Within r2SCAN+rVV10, the reaction O-SiH2I* + OH → O-SiHI* + H2O (hydrogen abstraction by a radical; following O-H* + SiH2I2 → O-SiH2I* + HI; the grafted Si is bonded to one O of the surface) on α-cristobalite SiO₂(101) with a single-silanol density of 4.9 nm⁻² (slab area 1.63 nm² per cell) (remark: the saddle may be that of another motion) is found to have a TS bond length of the new O-H bond of 2.67 Å and a saddle-point distance R(Si···H) of the bond broken in the reaction of 1.48 Å.